{"formula": "Si-terminated TaSi2(10-12) with one Ta atom 1.2 Å below the surface replaced by Pd", "xc": "rev-vdW-DF2", "Pd z-coordinate relative to the top atoms of the clean slab (positive towards vacuum) [angstrom]": -1.42, "off-center displacement of Pd [angstrom]": 0.23, "minimum Pd–Si interatomic distance [angstrom]": 2.47, "minimum Pd–Ta interatomic distance [angstrom]": 3.04, "AIM atomic charge q_Pd [e]": -0.67, "maximal displacement magnitude among host atoms [angstrom]": 0.53}
{"formula": "TiSi(210) slab with one Pd atom substituted at the Ti site 5.1 Å below its Si/Ti-terminated surface", "case": "in the b < c < a setting", "xc": "rev-vdW-DF2", "Pd z-coordinate relative to the top atoms of the clean slab (positive towards vacuum) [angstrom]": -5.13, "off-center displacement of Pd [angstrom]": 0.05, "minimum Pd–Si interatomic distance [angstrom]": 2.51, "AIM atomic charge q_Pd [e]": -0.57, "maximal displacement magnitude among host atoms [angstrom]": 0.05}